First-principles data

r²SCAN gives Sn₂Ir₂Mg in Pmmn a density of states within about 0.4 eV of the Fermi energy of 0.379 states/eV per atom.
PBEsol gives Hf₂TiCr₂N₅ in R3̄m a density of states within about 0.4 eV of the Fermi energy of 0.421 states/eV per atom, a spin polarization near the Fermi level of 16.69 % and a largest on-site spin moment of 2.163 μB.